| Crystal | Symmetry | Case | Functional | Result |
|---|---|---|---|---|
| breithauptite (NiSb) | - | - | r2SCAN+SOC | density of states within about 0.4 eV of the Fermi level 0.486 states/eV per atom |
| hcp Li | P63/mmc | Zn substituting for Li, 1 in 36 | LDA | density of states within about 0.4 eV of the Fermi level 0.432 states/eV per atom |
| HfTiN2 | P-6m2 | neutral Ti-on-Hf antisite, 36-atom cell | PBEsol | density of states within about 0.4 eV of the Fermi level 0.297 states/eV per atom |
| hexagonal Ti5Si3 | - | - | PBE | density of states within about 0.4 eV of the Fermi level 0.718 states/eV per atom |
| Zr2Ni | I4/mcm | with +1.2% equibiaxial strain applied parallel to (001) | LDA | density of states within about 0.4 eV of the Fermi level 1.067 states/eV per atom |
| Na4CaCS | P-6m2 | Cl substituting for S, 1 in 4 | LAK | density of states within about 0.4 eV of the Fermi level 0.116 states/eV per atom |
| BaHfAl4 | F-43m | zirconium at the hafnium position, site fraction 1/4 | WC | density of states within about 0.4 eV of the Fermi level 0.614 states/eV per atom |
| HfTiSi2 | R-3m | - | PBE | density of states within about 0.4 eV of the Fermi level 0.254 states/eV per atom |
| Co5Cu | P-62m | nickel at the copper position, Ni doping level: 25% | PBEsol | density of states within about 0.4 eV of the Fermi level 0.903 states/eV per atom; spin polarisation near the Fermi level -55.65 %; net spin moment of the cell 32.1 μB; largest spin moment on one atom 1.587 μB |
| WGeSi | Amm2 | - | r2SCAN | density of states within about 0.4 eV of the Fermi level 0.138 states/eV per atom |
| TaMoSe4 | P-6m2 | neutral Se-on-Mo antisite, 24-atom cell | r2SCAN | density of states within about 0.4 eV of the Fermi level 0.504 states/eV per atom |
| HfZr3TiN5 | R3m | Pb substituting for Hf, 1 in 4 | PBE | density of states within about 0.4 eV of the Fermi level 0.322 states/eV per atom |